| formula | space group | case | method | result | measured |
|---|---|---|---|---|---|
| ZnTe (zinc telluride) | P63mc | - | AM05 | theoretical lowest direct band-gap energy E_dir 1.276 eV | ZnTe (sphalerite, F-43m): band gap = 2.25 eV (at Γ) |
| CdTiP2O8 | C2/m | - | MACE-MPA-0 (machine-learned potential) | modulus of rigidity (Hill average) 39.09 GPa; Young's modulus (Voigt–Reuss–Hill average) 95.94 GPa; Poisson's ratio from the Hill-averaged bulk and shear moduli 0.227; speed of sound (longitudinal, polycrystalline) 5.443 km s⁻¹; polycrystalline transverse sound velocity 3.234 km s⁻¹; Debye temperature ΘD from the average sound velocity 453.8 K | - |
| Ta5Ni | Cmmm | - | r²SCAN | density 15.85 g cm⁻³; mean nearest-neighbour distance 2.728 Å; lattice constant a 3.321 Å; unit cell dimension b 13.32 Å; length of lattice vector c 4.565 Å; minimum distance from Ni to any other atom 2.697 Å | - |
| SrCaMg2Ag4 | Pmm2 | biaxially strained by +2.4% in the (010) plane | r2SCAN-L | electronic DOS in a window of about ±0.2 eV centered on the Fermi energy 0.464 states/eV per atom | - |